Calculated properties

When a native O interstitial ($\mathrm{O_{i}}$) in baddeleyite-type hafnium oxide (N↑ − N↓ equivalent to 1 μB at q = +1 and 0 μB at q = 0) is calculated with HSE06 (remark: one vibration describes it poorly; the host also self-traps holes; from an extrapolated curve; such barriers missed their lab check, and real ones can be far lower), the classical barrier for hole capture at charge state 0 (configuration-coordinate diagram) is 0.05 eV and the E$_{b}$ (Marcus), hole capture, q = 0 is 0.06 eV.